Formula	Symmetry	System	Method	Remark	Result
cubic carbon (C)	#227	interstitial K diffusion, path: the lowest for long-range travel, charge +1	DFT-HSE06	a doubtful electronic state; the same calculation in r2SCAN missed its lab check	pressure derivative of the migration barrier, dE_m/dP 1.9 Å³; dE_m/dε for in-plane biaxial strain, (001) plane (ε > 0 in tension, min. over orientations) -165 meV/%; dE_m/dε for in-plane biaxial strain, (001) plane (ε > 0 in tension, max. over orientations) 31 meV/%; lowest (signed) strain coefficient of the migration energy among orientations, under uniaxial tension along [110] -460 meV/%; max. dE_m/dε over orientations (uniaxial stress ∥ [110], tensile ε > 0) 297 meV/%
zinc-blende indium monophosphide	-	As–vacancy pair moving on the P sublattice, path: the lowest for long-range travel, charge +1	DFT-PBEsol	a rival form or path lies close; the same calculation in r2SCAN missed its lab check	pressure derivative of the migration barrier, dE_m/dP 8.5 Å³; dE_m/dε for in-plane biaxial strain, (001) plane (ε > 0 in tension, min. over orientations) -128 meV/%; dE_m/dε for in-plane biaxial strain, (001) plane (ε > 0 in tension, max. over orientations) 131 meV/%; lowest (signed) strain coefficient of the migration energy among orientations, under uniaxial tension along [110] -92 meV/%; max. dE_m/dε over orientations (uniaxial stress ∥ [110], tensile ε > 0) 67 meV/%
bcc columbium	-	Al–vacancy pair moving on the Nb sublattice, path: the lowest for long-range travel	RPBE	a rival form or path lies close; an unconfirmed saddle; the same calculation in PBEsol missed its lab check	pressure derivative of the migration barrier, dE_m/dP 1.8 Å³; dE_m/dε for in-plane biaxial strain, (110) plane (ε > 0 in tension, min. over orientations) -51 meV/%; dE_m/dε for in-plane biaxial strain, (110) plane (ε > 0 in tension, max. over orientations) 33 meV/%; strain derivative of the migration barrier for uniaxial stress along [100] (tensile strain positive) -5 meV/%
diamond-cubic germanium	-	interstitial K diffusion, path: the lowest for long-range travel, charge +1	DFT-PBEsol	the same calculation in r2SCAN missed its lab check	pressure derivative of the migration barrier, dE_m/dP 4.4 Å³; ∂E<sub>m</sub>/∂ε<sub>biax</sub> in the (001) plane, tensile strain positive -22 meV/%; lowest (signed) strain coefficient of the migration energy among orientations, under uniaxial tension along [110] -67 meV/%; max. dE_m/dε over orientations (uniaxial stress ∥ [110], tensile ε > 0) 46 meV/%
monoclinic ordered Hf<sub>0.5</sub>Zr<sub>0.5</sub>O<sub>2</sub>	#7	interstitial S diffusion, an ordered alloy, path: the lowest for long-range travel along one line, charge +2	DFT-HSE06	a rival form or path lies close; not checked against measurements	pressure derivative of the migration barrier, dE_m/dP 7.8 Å³; ∂E<sub>m</sub>/∂ε<sub>biax</sub> in the (001) plane, tensile strain positive -276 meV/%; strain derivative of the migration barrier for uniaxial stress along [100] (tensile strain positive) -139 meV/%
monoclinic HfO2	P21/c	S migration by the vacancy mechanism, path: the lowest for long-range travel within one plane, on O's site, paired with a vacancy of O, charge 0	DFT-PBEsol	a rival form or path lies close; not checked against measurements	pressure derivative of the migration barrier, dE_m/dP 2.9 Å³; ∂E<sub>m</sub>/∂ε<sub>biax</sub> in the (001) plane, tensile strain positive -74 meV/%; strain derivative of the migration barrier for uniaxial stress along [100] (tensile strain positive) -35 meV/%
wurtzite AlN	P63mc	S migration by the interstitial mechanism, path: the lowest for long-range travel within one plane, charge -2	DFT-r2SCAN	depends on the cell's size; a rival form or path lies close; not checked against measurements	pressure derivative of the migration barrier, dE_m/dP 6.2 Å³; ∂E<sub>m</sub>/∂ε<sub>biax</sub> in the (001) plane, tensile strain positive 130 meV/%; lowest (signed) strain coefficient of the migration energy among orientations, under uniaxial tension along [100] 14 meV/%; max. dE_m/dε over orientations (uniaxial stress ∥ [100], tensile ε > 0) 75 meV/%
zinc-blende GaAs	F-43m	N migration by the interstitial mechanism, path: the lowest for long-range travel, charge 0	DFT-HSE06	the same calculation in r2SCAN missed its lab check	pressure derivative of the migration barrier, dE_m/dP 2.1 Å³; dE_m/dε for in-plane biaxial strain, (001) plane (ε > 0 in tension, min. over orientations) -57 meV/%; dE_m/dε for in-plane biaxial strain, (001) plane (ε > 0 in tension, max. over orientations) 81 meV/%; lowest (signed) strain coefficient of the migration energy among orientations, under uniaxial tension along [110] -33 meV/%; max. dE_m/dε over orientations (uniaxial stress ∥ [110], tensile ε > 0) 48 meV/%